[WC] rock salt barium oxide in Fm-3m, No. 225, point defect Ce_Ba, doped with 25% cerium (remark: doubtful: the moment doesn't fit the electron count, so bands are partly filled on this k-mesh): theoretical max. energy gap near E_F = 1.715 eV, theoretical E_gap (HOMO-LUMO) = 0.000 eV; vs experiment: undoped BaO (cubic, Fm-3m): band gap = 3.8 eV (300 K)
[HSE] Zr4Cr2Ti5Mn in Amm2, No. 38: theoretical band gap E_g = 0.00 eV
[GW (G0W0 from r²SCAN)] Mg3Cd2Zn3O8 in Cm, No. 8, point defect S_O (site 4 of 8), 1 out of 16: theoretical max. energy gap near E_F = 2.009 eV, theoretical E_gap (HOMO-LUMO) = 2.009 eV
[optB88-vdW] PdBr3 in C2/m, No. 12, atomically thin sheet, thickness of 2 layers: work function Φ = 6.06 eV